tetragonal B7N4Sb3 in No. 119 by GGA-PBEsol → lowest optical phonon at the zone centre (negative if imaginary) -35.49 cm⁻¹
monoclinic Ta3Nb3As3Sb2P in No. 5 by vdW-DF2 → lowest optical phonon at the zone centre (negative if imaginary) 72.61 cm⁻¹
monoclinic TaVW2 in No. 10 by SevenNet-0 (machine-learned potential) → lowest optical phonon at the zone centre (negative if imaginary) 73.86 cm⁻¹
tetragonal Ga2SiS in No. 122 by PET-OMat-S (machine-learned potential) → lowest optical phonon at the zone centre (negative if imaginary) 82.00 cm⁻¹
tetragonal AuCu2Zn in No. 123 by GGA-PBEsol → lowest optical phonon at the zone centre (negative if imaginary) 105.1 cm⁻¹, resistivity from phonons at 300 K (in the basal plane) 4.406 μΩ cm, resistivity from phonons at 300 K (along c) 5.618 μΩ cm, electron-phonon coupling constant λ 0.268, electrons' mean free path at 300 K 18.02 nm
rhombohedral Sr2CuGe in No. 160 by SevenNet-0 (machine-learned potential) → lowest optical phonon at the zone centre (negative if imaginary) 66.20 cm⁻¹
monoclinic BSH in No. 11, at the lattice parameters of BSF by rev-vdW-DF2 → lowest optical phonon at the zone centre (negative if imaginary) 70.46 cm⁻¹
trigonal Zr2SSeTe2 in No. 156 by LDA → lowest optical phonon at the zone centre (negative if imaginary) 26.03 cm⁻¹
trigonal ScCuSSe in No. 156 by PET-OMat-S+D3(BJ) (machine-learned potential) → lowest optical phonon at the zone centre (negative if imaginary) 94.68 cm⁻¹, mean lattice thermal conductivity at 300 K 2.424 W/(m K), lattice thermal conductivity across the c axis at 300 K 2.696 W/(m K), lattice thermal conductivity along the c axis at 300 K 1.880 W/(m K), mean lattice thermal conductivity at 300 K with a single isotope of each element 2.435 W/(m K)
orthorhombic BaSrZnP2 in No. 36 by r²SCAN → lowest optical phonon at the zone centre (negative if imaginary) 61.80 cm⁻¹
Cu2O in Pn-3m, -1.5% biaxial strain in the (111) plane by GGA-PBEsol → lowest optical phonon at the zone centre (negative if imaginary) 56.09 cm⁻¹
rhombohedral HgZn4Se2Te3 in No. 160, uniaxial [11-20] strain of +2.4%, laterally clamped by PET-OMat-S+D3(BJ) (machine-learned potential) → lowest optical phonon at the zone centre (negative if imaginary) 19.84 cm⁻¹
tetragonal Cs2RuClBr5 in No. 107 by GGA-PBEsol → lowest optical phonon at the zone centre (negative if imaginary) 39.44 cm⁻¹
trigonal In3BN3P in No. 156, (11-20)-plane biaxial strain: -2% by N12 → lowest optical phonon at the zone centre (negative if imaginary) 55.90 cm⁻¹
tetragonal Ga2GeSe in No. 122, pressurized to 2 GPa by MACE-MPA-0+D3(BJ) (machine-learned potential) → lowest optical phonon at the zone centre (negative if imaginary) 39.73 cm⁻¹
orthorhombic K2AgLiTeSe in No. 24 by HSE06 → lowest optical phonon at the zone centre (negative if imaginary) 48.07 cm⁻¹